{"compound": "Cd1 O6 P2", "space_group": "C2/c", "method": "DFT (r2SCAN)", "calculated band gap E_g [eV]": 4.6}